Simulation summary

hexagonal cesium silver telluride (Cs3AgTe) [P63/m, hexagonal]
functional: SevenNet-0 (machine-learned potential)
bulk elastic modulus: 10 GPa

Pd2Ag3 [R-3m]
functional: PET-OMat-S (machine-learned potential)
bulk elastic modulus: 115 GPa

orthorhombic W2IrNi intermetallic [Pmmm, orthorhombic]
functional: GGA-PBEsol
bulk elastic modulus: 323 GPa

rhombohedral gold strontium arsenide (Au4SrAs2) [R-3m, rhombohedral]
functional: MACE-MPA-0 (machine-learned potential)
bulk elastic modulus: 53 GPa

Ca2RuNiGe2 [P-4m2]
functional: GGA-PBEsol
bulk elastic modulus: 67 GPa

RhNi2AgAl4 [P4/mmm]
functional: HSE
bulk elastic modulus: 157 GPa

cubic NbW3 intermetallic [Fm-3m, cubic]
functional: r²SCAN
bulk elastic modulus: 284 GPa

trigonal Ti3Si5C8 [P3m1, trigonal]
functional: PET-MAD-S 1.6 (machine-learned potential)
bulk elastic modulus: 186 GPa

WMoPtAl [F-43m]
functional: HSE
bulk elastic modulus: 247 GPa

tetragonal Ag2Pd3Zn intermetallic [P4/mmm, tetragonal]
functional: HSE
bulk elastic modulus: 127 GPa

SrGeSb2O8 [C2/m]
functional: HSE
bulk elastic modulus: 52 GPa

KRhSe2 [R3m]
functional: HSE12
bulk elastic modulus: 60 GPa

orthorhombic magnesium molybdate [Cmcm, orthorhombic]
functional: optPBE-vdW
bulk elastic modulus: 62 GPa

cubic Ru4Al3Sn intermetallic [Im-3m, cubic]
functional: r²SCAN
bulk elastic modulus: 220 GPa

monoclinic InAl2GaAsBi3 [Pm, monoclinic]
functional: PET-MAD-S 1.6 (machine-learned potential)
bulk elastic modulus: 46 GPa

Ca2AlVO6 [Fm-3m]
functional: GGA-PBEsol
bulk elastic modulus: 192 GPa

SbNO [I212121]
functional: PET-OMAD-S (machine-learned potential)
bulk elastic modulus: 21 GPa

tetragonal Ca2EuZn2Ga intermetallic [I4/mmm, tetragonal]
functional: GGA-PBEsol
bulk elastic modulus: 40 GPa

Cd4ZnGa [P4/mmm]
functional: GGA-PBEsol
bulk elastic modulus: 61 GPa

trigonal Y3PdIn2 intermetallic [P-3m1, trigonal]
functional: GGA-PBEsol
bulk elastic modulus: 74 GPa

BaIrGeO6 [P312]
functional: HSE
remark: not the ground state
bulk elastic modulus: 107 GPa

Ti2Pt [I4/mmm]
functional: PET-OMAD-S (machine-learned potential)
bulk elastic modulus: 157 GPa

monoclinic Hg5S4Se [Cm, monoclinic]
functional: SevenNet-0 (machine-learned potential)
bulk elastic modulus: 46 GPa

tetragonal LaAu2In2 intermetallic [I4/mmm, tetragonal]
functional: PET-OMat-S (machine-learned potential)
bulk elastic modulus: 76 GPa

rhombohedral In3Ga2P4Sb [R3m, rhombohedral]
functional: PET-OMAD-S (machine-learned potential)
bulk elastic modulus: 61 GPa

rhombohedral BaMgS2O8 [R-3, rhombohedral]
functional: GGA-PBEsol
bulk elastic modulus: 55 GPa

W5TaAl2 [P-4m2]
functional: PET-OMAD-S (machine-learned potential)
bulk elastic modulus: 233 GPa

trigonal LiHgSBr [P3m1, trigonal]
functional: LDA
bulk elastic modulus: 41 GPa

monoclinic BaGeS2 [Pm, monoclinic]
functional: GGA-PBEsol
bulk elastic modulus: 44 GPa

tetragonal FeCu2Ga4 intermetallic [I4/mmm, tetragonal]
functional: GGA-PBEsol
bulk elastic modulus: 128 GPa

rhombohedral TaSi3CGe3 [R3m, rhombohedral]
functional: MACE-MPA-0 (machine-learned potential)
bulk elastic modulus: 103 GPa

CoSbTe [P213]
functional: SevenNet-0 (machine-learned potential)
bulk elastic modulus: 99 GPa